a-InGaZnO4 (low density, 5.53 g/cc), O atom (bonded to 1 In and 2 Ga; 3.82 Å from the defect) at an O vacancy holding two H (charge 0; as two H on metals; the missing O was bonded to 1 Ga and 2 Zn; nearest metals Zn at 1.7 Å, Ga at 2.2 Å, Zn at 2.6 Å, Zn at 3.3 Å and Ga at 3.7 Å) by LAK on r2SCAN geometries (remark: such values missed their lab check; a learned potential made the glass; includes a lasting rearrangement of the glass) → C_Q (e²qQ/h) of ¹⁷O 4.64 MHz